Calculated properties

| Crystal | Symmetry | Case | Theory | Remark | Result |
|---|---|---|---|---|---|
| monoclinic HfO2 | P21/c | interstitial W, charge -1, spin 1/2, about C1 symmetry, nucleus: O with 4 Hf at 2.15 to 2.30 Å and 1 W at 2.28 Å, 2.28 Å from the atom with the most spin | r²SCAN on HSE06 geometries | - | e²qQ/h for ¹⁷O -2.04 MHz; site spin magnetisation (Voronoi-cell integration) 0.028 electrons |
| beta-Ga₂O₃ | - | defect pair of substitutional N on the O site and substitutional N on the O site (N_O–N_O), charge -1, spin 1/2, on the O site with 3 Ga at a mean 1.87 Å and the O site with 3 Ga at a mean 1.87 Å, about C2h symmetry, nucleus: O with 3 Ga at 1.83 to 1.97 Å, 2.95 Å from the atom with the most spin, mean of 4 alike | r²SCAN on HSE06 geometries | this charge is never the stable one | e²qQ/h for ¹⁷O 4.93 MHz; site spin magnetisation (Voronoi-cell integration) 0.005 electrons |
| alpha-quartz SiO₂ | - | defect pair of the F interstitial and the F interstitial (Fᵢ–Fᵢ), charge -1, spin 1/2, about C1 symmetry, nucleus: O with 2 Si at 1.63 to 1.75 Å, 2.25 Å from the atom with the most spin | r²SCAN on HSE06 geometries | this charge is never the stable one; HSE06, which gave the structure, may spread the hole too far | e²qQ/h for ¹⁷O 5.80 MHz; site spin magnetisation (Voronoi-cell integration) 0.360 electrons |
| m-ZrO₂ | - | interstitial O (Oᵢ), charge -1, spin 1/2, about C1 symmetry, nucleus: O with 1 O at 2.04 Å and 3 Zr at 2.10 to 2.21 Å, 2.04 Å from the atom with the most spin | r²SCAN on HSE06 geometries | this charge is never the stable one | e²qQ/h for ¹⁷O -4.09 MHz; site spin magnetisation (Voronoi-cell integration) 0.383 electrons |
| bixbyite In₂O₃ | - | defect pair of interstitial O and interstitial O (Oᵢ–Oᵢ), charge +1, spin 1/2, about C1 symmetry, nucleus: O with 1 O at 1.33 Å and 2 In at 2.20 to 2.31 Å, part of the defect and with the most spin | r²SCAN on HSE06 geometries | - | e²qQ/h for ¹⁷O 13.7 MHz; site spin magnetisation (Voronoi-cell integration) 0.519 electrons |
| rutile TiO2 | P42/mnm | vacancy of O, charge 0, spin 1, about C1 symmetry, nucleus: O with 3 Ti at 1.87 to 2.00 Å, 4.04 Å from the atom with the most spin | PBEsol on HSE06 geometries | the sign means little, as η is near 1 | e²qQ/h for ¹⁷O -1.13 MHz |
| corundum (Al₂O₃) | - | substitutional Zn on the Al site (Zn_Al), charge 0, spin 1/2, about C1 symmetry, nucleus: O with 3 Al at 1.85 to 1.94 Å and 1 Zn at 2.11 Å, 2.6 Å from the atom with the most spin | r²SCAN on HSE06 geometries | - | e²qQ/h for ¹⁷O 2.47 MHz; site spin magnetisation (Voronoi-cell integration) 0.088 electrons |
| ZnO | - | defect pair of the H interstitial and a Zn vacancy defect (Hᵢ–Vac_Zn), charge +1, spin 1, about Cs symmetry, nucleus: O with 4 Zn at 1.95 to 1.99 Å, 3.04 Å from the atom with the most spin, mean of 2 alike | r²SCAN on HSE06 geometries | - | e²qQ/h for ¹⁷O -0.68 MHz; site spin magnetisation (Voronoi-cell integration) 0.046 electrons |